We ran ωB97M-V//r2SCAN+rVV10 with a CCSD(T) cluster correction on the reaction O-SiH(NMe2)2* → O-SiH(NMeCH2)* + HNMe2 (hydrogen transfer between ligands; following O-H* + SiH(NMe2)3 → O-SiH(NMe2)2* + HNMe2; the grafted Si is bonded to one O of the surface) on amorphous SiO₂ with an areal OH density of 4.1 groups/nm² (1.45 nm² cell) (remark: not checked against measurements; one patch of a glass that a learned potential made) and found that its activation barrier is 2.71 eV. When oxygen interstitial (O_i) in low-density amorphous InGaZnO₄, density 5.53 g/cc (at a site where it rests at charge 0 as a peroxide ion, with O bonded to Zn at 1.96 Å, In at 2.13 Å, and O bonded to In at 2.18 Å, In at 2.24 Å, In at 2.33 Å) is calculated with HISS (remark: a learned potential made the glass; not checked against measurements, and a related check on crystals missed; one site in one model; includes a lasting rearrangement of the glass), the transition level below conduction band (0/-2) is 0.97 eV and the transition level above valence band (0/-2) is 2.47 eV.